Simulation summary

With DFT-LDA, we obtain for the (110) surface of monoclinic Ni4La3Si2 (#12) (14.9 Å thick film) a density of states within about 0.2 eV of the Fermi energy of 0.814 states/eV per atom. Calculations on orthorhombic ReMoNb2Se8 (#25) with r²SCAN+rVV10 yield a lattice constant a of 3.421 Å, a lattice constant b of 12.55 Å and a length of lattice vector c of 5.865 Å.